Computed values

compound  symmetry  theory  remark  SnTe–GeTe mixing energy (Fm-3m endmembers as reference) [meV atom⁻¹]
ordered Sn0.25Ge0.75Te  #221  DFT-PBEsol  doubtful: the cell and its end members may not have kept one structure  27.95